| Crystal | System | Method | Remark | Result |
|---|---|---|---|---|
| hydroxylated monoclinic ZrO2(-111) with 4.5 bridging OH nm⁻² | reaction O-H* + Mo(NMe2)4 → O-Mo(NMe2)3* + HNMe2 (Mo(NMe2)4 = tetrakis(dimethylamido)molybdenum), 1.33 nm² cell | HSE06-D3(BJ)//r2SCAN+rVV10 | not checked against measurements | overall reaction energy, separated reactants to separated products -1.63 eV; reaction energy from the separated reactants to the separated products, with the surface annealed -1.86 eV |
| reaction Rh(chd)* → Rh(cyclo[CH2CHCHCHCHCH])* + H* on Rh(111) | chd: 1,3-cyclohexadiene | RPBE//rev-vdW-DF2 | this method puts whole depositions too far uphill | energy change of the surface reaction, each species adsorbed on its own 0.30 eV |